Simulation summary

Task: estimate the SevenNet-0+D3(BJ) (machine-learned potential) result for ordered Mg0.5Zn0.5HfN2 (C2, #5).
Answer: cell volume per atom 14 Å³/atom

Task: estimate the WC result for ordered KScTe0.5Se0.5S (Cm, #8).
Answer: cell volume per atom 25 Å³/atom